Calculated properties

amorphous InGaZnO4 of low density (5.24 g/cm³), O atom (bonded to 2 Ga and 1 Zn; 3.16 Å from the defect) at interstitial H (charge -1; as H on metal; nearest metals Zn at 1.7 Å, Zn at 1.8 Å, In at 3.1 Å, In at 3.4 Å and Zn at 3.7 Å); r²SCAN (remark: such values missed their lab check; a learned potential made the glass; the structure isn't a minimum in HSE06; usually not the lowest form at this charge; includes a lasting rearrangement of the glass); ¹⁷O C_Q: 5.04 MHz; EFG tensor asymmetry: 0.49
amorphous phase of In-Ga-Zn-O with 4:1:1 cation stoichiometry, O atom (bonded to 3 In and 1 Ga; to 3 In without the defect; 2.66 Å from the defect) at interstitial H (charge -1; as H on metal; nearest metals In at 1.8 Å, Zn at 2.1 Å, In at 2.6 Å, Zn at 2.8 Å and In at 3.0 Å); HSE06 on r2SCAN geometries (remark: such values missed their lab check; a learned potential made the glass; usually not the lowest form at this charge); ¹⁷O C_Q: -1.39 MHz
amorphous phase of In-Ga-Zn-O with 1:3:2 cation stoichiometry, O atom (bonded to 1 In, 1 Ga and 1 Zn; 3.51 Å from the defect) at interstitial H (charge +1; as a hydroxyl; nearest metals Ga at 2.5 Å, Ga at 2.6 Å, In at 2.9 Å, In at 3.3 Å and Zn at 3.5 Å); LAK on r2SCAN geometries (remark: such values missed their lab check; a learned potential made the glass); ¹⁷O C_Q: 4.30 MHz
a-GaZnO (Ga:Zn = 1:1), O atom (bonded to 2 Ga and 1 Zn; 2.65 Å from the defect) at an O vacancy (charge 0; the missing O was bonded to 1 Ga and 2 Zn; nearest metals Ga at 1.4 Å, Zn at 1.6 Å, Zn at 2.2 Å, Ga at 3.1 Å and Ga at 3.5 Å); LAK on r2SCAN geometries (remark: such values missed their lab check; a learned potential made the glass); ¹⁷O C_Q: 4.93 MHz
amorphous phase of In-Ga-Zn-O with 1:1:4 cation stoichiometry, O atom (bonded to 1 In and 3 Zn; 3.59 Å from the defect) at an O vacancy (charge +2; the missing O was bonded to 1 In and 3 Zn; nearest metals In at 2.0 Å, Zn at 2.4 Å, Zn at 2.4 Å, Zn at 2.5 Å and Zn at 3.1 Å); r²SCAN (remark: such values missed their lab check; a learned potential made the glass; the sign means little, as η is near 1); ¹⁷O C_Q: 2.32 MHz; EFG tensor asymmetry: 0.99
amorphous phase of In-Ga-Zn-O with 3:1:2 cation stoichiometry, O atom (bonded to 3 In at 2.04 to 2.08 Å), no defects, quench #3; r²SCAN (remark: such values missed their lab check; a learned potential made the glass); ¹⁷O C_Q: 4.14 MHz; EFG tensor asymmetry: 0.60
amorphous In-Ga-Zn oxide (In:Ga:Zn = 2:1:1), O atom (bonded to 3 In and 1 Ga; 3.90 Å from the defect) at interstitial H (charge -1; as a hydroxyl; nearest metals In at 2.6 Å, In at 2.7 Å, Zn at 2.8 Å, Ga at 2.8 Å and Zn at 3.2 Å); LAK on r2SCAN geometries (remark: such values missed their lab check; a learned potential made the glass; it may ionize in a larger cell; metals trap two of the electrons, and in HSE06 such forms are almost never as stable as charge +1); ¹⁷O C_Q: 1.68 MHz
In2O3 with an amorphous structure, O atom (bonded to 4 In at 2.03 to 2.31 Å), no defects, quench #2; r2SCAN with semicore states (remark: such values missed their lab check; a learned potential made the glass); ¹⁷O C_Q: 1.98 MHz
a-GaZnO (Ga:Zn = 1:5), O atom (bonded to 1 Ga and 3 Zn; 3.48 Å from the defect) at an O vacancy (charge 0; the missing O was bonded to 4 Zn; nearest metals Zn at 1.5 Å, Zn at 1.6 Å, Zn at 2.3 Å, Zn at 2.4 Å and Zn at 3.6 Å); LAK on r2SCAN geometries (remark: such values missed their lab check; a learned potential made the glass); ¹⁷O C_Q: 3.41 MHz
amorphous phase of In-Ga-Zn-O with 1:1:2 cation stoichiometry, O atom (bonded to 2 In, 1 Ga and 1 Zn at 1.82 to 2.27 Å), no defects, quench #2; HSE06 on r2SCAN geometries (remark: such values missed their lab check; a learned potential made the glass); ¹⁷O C_Q: -3.14 MHz
amorphous In-Ga-Zn oxide (In:Ga:Zn = 2:1:2), O atom (bonded to 1 In and 2 Ga at 1.83 to 2.37 Å), defect-free, quenched sample 3; HSE06 on r2SCAN geometries (remark: such values missed their lab check; a learned potential made the glass); ¹⁷O C_Q: 5.83 MHz
amorphous phase of In-Ga-Zn-O with 3:2:1 cation stoichiometry, O atom (bonded to 1 In, 1 Ga and 1 Zn at 1.79 to 2.05 Å), no defects, quench #2; r²SCAN (remark: such values missed their lab check; a learned potential made the glass); ¹⁷O C_Q: 5.34 MHz; EFG tensor asymmetry: 0.51
amorphous phase of In-Ga-Zn-O with 1:3:6 cation stoichiometry, O atom (bonded to 1 Ga and 2 Zn; 3.46 Å from the defect) at an O vacancy (charge 0; the missing O was bonded to 2 Ga and 1 Zn; nearest metals Ga at 1.3 Å, Ga at 1.7 Å, Zn at 2.3 Å, Ga at 3.1 Å and Zn at 3.1 Å); r²SCAN (remark: such values missed their lab check; a learned potential made the glass); ¹⁷O C_Q: 4.90 MHz; EFG tensor asymmetry: 0.38
amorphous phase of In-Ga-Zn-O with 4:2:3 cation stoichiometry, O atom (bonded to 1 Ga and 2 Zn at 1.83 to 1.92 Å), no defects, quench #6; r2SCAN with semicore states (remark: such values missed their lab check; a learned potential made the glass); ¹⁷O C_Q: 3.59 MHz
amorphous phase of In-Ga-Zn-O with 5:1:6 cation stoichiometry, O atom (bonded to 2 In and 2 Zn; 2.79 Å from the defect) at interstitial H (charge -1; as H on metal; nearest metals Zn at 1.9 Å, In at 2.0 Å, In at 2.2 Å, Zn at 3.2 Å and Ga at 3.3 Å); HSE06 on r2SCAN geometries (remark: such values missed their lab check; a learned potential made the glass; usually not the lowest form at this charge); ¹⁷O C_Q: 2.56 MHz
a-GaZnO (Ga:Zn = 2:1), O atom (bonded to 2 Ga and 1 Zn at 1.83 to 1.95 Å), no defects, quench #1; r2SCAN with semicore states (remark: such values missed their lab check; a learned potential made the glass); ¹⁷O C_Q: 5.52 MHz
Ga2O3 with an amorphous structure, O atom (bonded to 3 Ga; 3.16 Å from the defect) at interstitial H (charge -1; as a hydroxyl; nearest metals Ga at 2.5 Å, Ga at 2.5 Å, Ga at 2.8 Å, Ga at 3.0 Å and Ga at 3.0 Å); r²SCAN (remark: such values missed their lab check; a learned potential made the glass; metals trap two of the electrons, and in HSE06 such forms are almost never as stable as charge +1; includes a lasting rearrangement of the glass); ¹⁷O C_Q: 5.61 MHz; EFG tensor asymmetry: 0.25
amorphous phase of In-Ga-Zn-O with 2:3:1 cation stoichiometry, O atom (bonded to 1 In, 1 Ga and 1 Zn at 1.87 to 2.08 Å), no defects, quench #2; LAK on r2SCAN geometries (remark: such values missed their lab check; a learned potential made the glass); ¹⁷O C_Q: 4.71 MHz
a-GaZnO (Ga:Zn = 1:2), O atom (bonded to 2 Ga and 1 Zn; 2.42 Å from the defect) at an O vacancy holding two H (charge 0; as two H on metals; the missing O was bonded to 1 Ga and 3 Zn; nearest metals Zn at 1.6 Å, Ga at 1.9 Å, Zn at 1.9 Å, Zn at 3.0 Å and Zn at 3.2 Å); HSE06 on r2SCAN geometries (remark: such values missed their lab check; a learned potential made the glass); ¹⁷O C_Q: -4.77 MHz
amorphous phase of In-Ga-Zn-O with 10:1:1 cation stoichiometry, O atom (bonded to 3 In; 2.94 Å from the defect) at interstitial H (charge +1; as a hydroxyl; nearest metals Zn at 2.2 Å, In at 2.5 Å, In at 2.6 Å, In at 2.7 Å and In at 2.9 Å); r²SCAN (remark: such values missed their lab check; a learned potential made the glass; the sign means little, as η is near 1); ¹⁷O C_Q: 4.73 MHz; EFG tensor asymmetry: 0.91
amorphous phase of In-Ga-Zn-O with 2:2:1 cation stoichiometry, O atom (bonded to 1 In and 2 Ga; 2.03 Å from the defect) at interstitial H (charge +1; as a hydroxyl; nearest metals Ga at 2.4 Å, Zn at 2.6 Å, In at 2.7 Å, Ga at 2.8 Å and In at 2.9 Å); r²SCAN (remark: such values missed their lab check; a learned potential made the glass); ¹⁷O C_Q: -4.91 MHz; EFG tensor asymmetry: 0.82
amorphous In-Ga oxide (In:Ga = 2:1), O atom (bonded to 2 In and 2 Ga; 3.14 Å from the defect) at an O vacancy (charge 0; the missing O was bonded to 2 In and 1 Ga; nearest metals In at 1.5 Å, In at 1.8 Å, Ga at 1.9 Å, Ga at 3.5 Å and In at 3.6 Å); r²SCAN (remark: such values missed their lab check; a learned potential made the glass; the sign means little, as η is near 1); ¹⁷O C_Q: 2.98 MHz; EFG tensor asymmetry: 0.93
amorphous In-Ga-Zn oxide (In:Ga:Zn = 5:1:3), O atom (bonded to 4 In; to 3 In without the defect; 3.57 Å from the defect) at an O vacancy holding two H (charge +2; as one H on metal and a hydroxyl; the missing O was bonded to 3 In and 1 Ga; nearest metals Ga at 1.8 Å, In at 2.3 Å, In at 2.3 Å, In at 2.3 Å and In at 3.5 Å); LAK on r2SCAN geometries (remark: such values missed their lab check; a learned potential made the glass); ¹⁷O C_Q: 3.70 MHz
a-InGaO (In:Ga = 1:5), O atom (bonded to 3 Ga at 1.85 to 2.03 Å), no defects, quench #1; HSE06 on r2SCAN geometries (remark: such values missed their lab check; a learned potential made the glass); ¹⁷O C_Q: 3.45 MHz